Sb4Te3 in R-3m, +3.6% shear strain between [11-20] and [0001] by HSE06 hybrid DFT -> strain energy 3.469 meV/atom, stress in shear 0.935 GPa
orthorhombic ordered Hg0.75Zn0.25S0.5Se0.5 in Cmm2, #35, uniaxial strain ∥ [100]: -2% by Stillinger-Weber (force field) -> strain energy 1.919 meV/atom, uniaxial stress (+ tensile, − compressive) -1.137 GPa
monoclinic Al2HfTi2Zn2 in C2/m, #12, +2.25% (001) biaxial strain, out-of-plane dimension fixed by r2SCAN meta-GGA -> strain energy 13.38 meV/atom, ⟨σ∥⟩ (tension positive) 5.599 GPa
orthorhombic Co2NiRu3 in Amm2, #38, (100) in-plane biaxial strain of +4.5% by PET-OMat-S (machine-learned potential) -> strain energy 60.52 meV/atom, ⟨σ∥⟩ (tension positive) 16.04 GPa
tetragonal CdPb2S4Sn in P4mm, #99, (001) in-plane biaxial strain of +0.5% by r2SCAN meta-GGA -> strain energy 0.425 meV/atom, ⟨σ∥⟩ (tension positive) 0.654 GPa
CoFeIP, atomically thin sheet, +3% in-plane biaxial strain by DFT-LDA (remark: doubtful) -> strain energy 18.45 meV/atom, mean in-plane 2D stress (positive = tensile) 2.775 N/m
tetragonal Ag4Sc5Zn in P4/mmm, #123, uniaxial strain ∥ [110]: -3% by r2SCAN meta-GGA (remark: doubtful) -> strain energy 4.873 meV/atom
orthorhombic As3GaIn5Sb3 in Pmm2, #25, uniaxial strain ∥ [100]: +1.2% by N12 -> strain energy 0.883 meV/atom, uniaxial stress (+ tensile, − compressive) 0.811 GPa
rhombohedral AgIn3Ni8 in R3m, #160, (10-10) in-plane biaxial strain of +1% by PET-OMat-S (machine-learned potential) -> strain energy 1.464 meV/atom, ⟨σ∥⟩ (tension positive) 1.694 GPa
Se8Sn3Ti, atomically thin sheet, -0.75% in-plane uniaxial strain perpendicular to the shortest lattice vector by PET-OMAD-S (machine-learned potential) -> strain energy 0.367 meV/atom, uniaxial membrane stress (negative in compression) -0.391 N/m
rhombohedral AgF2H in R-3m, #166, +2% (0001) biaxial strain, out-of-plane dimension fixed by DFT (PBEsol) -> strain energy 1.727 meV/atom, ⟨σ∥⟩ (tension positive) 1.598 GPa
GeSb2Te4 in R3m, +1.5% shear strain between [1-100] and [0001] by rev-vdW-DF2 -> strain energy 0.292 meV/atom, stress in shear 0.204 GPa
monoclinic Al2GaP3 in Cc, #9, +2% strain along [100], no Poisson relaxation by GFN1-xTB (tight binding) -> strain energy 3.313 meV/atom, uniaxial stress (+ tensile, − compressive) 2.425 GPa
CdO6Sn5, atomically thin sheet, -1.6% in-plane biaxial strain by DFT (PBEsol) -> strain energy 3.885 meV/atom, mean in-plane 2D stress (positive = tensile) -0.914 N/m
K2Ti4O9 in C2/m, +2.4% uniaxial strain along [010], other dimensions held by SevenNet-l3i5 (machine-learned potential) -> strain energy 4.428 meV/atom, uniaxial stress (+ tensile, − compressive) 4.189 GPa
delafossite CuInO2, [1-100], [11-20] shear strain component = +4.5% by PET-OMat-S (machine-learned potential) -> strain energy 4.469 meV/atom, stress in shear 2.204 GPa
ScInPbCl6 in P312, +1.5% uniaxial strain along [0001] by MACE-MPA-0 (machine-learned potential) -> strain energy 0.222 meV/atom, uniaxial stress (+ tensile, − compressive) 0.138 GPa
rhombohedral ordered Sr0.5Ca0.5O in R-3m, #166, (0001) in-plane biaxial strain of +2% by rigid-ion Morse (force field) -> strain energy 5.318 meV/atom, ⟨σ∥⟩ (tension positive) 2.715 GPa
orthorhombic LaN2OTa in Fmmm, #69, uniaxial strain ∥ [100]: -1.5% by SevenNet-l3i5 (machine-learned potential) -> strain energy 2.705 meV/atom, uniaxial stress (+ tensile, − compressive) -4.298 GPa
cubic BaSi2, (001) in-plane biaxial strain of +1.5% by SevenNet-0 (machine-learned potential) -> strain energy 0.031 meV/atom, ⟨σ∥⟩ (tension positive) 0.056 GPa
rhombohedral ordered Hg0.25Zn0.75S0.75Te0.25 in R3m, #160, (0001) in-plane biaxial strain of -0.8% by N12 -> strain energy 1.197 meV/atom, ⟨σ∥⟩ (tension positive) -0.871 GPa
cotunnite HfO2 in Pnma, +1.5% biaxial strain in the (001) plane by SevenNet-0 (machine-learned potential) -> strain energy 4.973 meV/atom, ⟨σ∥⟩ (tension positive) 5.133 GPa
orthorhombic BaCuOS in Pmmm, #47, uniaxial strain ∥ [001]: -1.5% by MACE-MPA-0 (machine-learned potential) -> strain energy 0.869 meV/atom, uniaxial stress (+ tensile, − compressive) -0.900 GPa
orthorhombic HfInZr6 in Amm2, #38, uniaxial strain ∥ [001]: -1.6% by PET-OMat-S (machine-learned potential) -> strain energy 1.800 meV/atom, uniaxial stress (+ tensile, − compressive) -1.601 GPa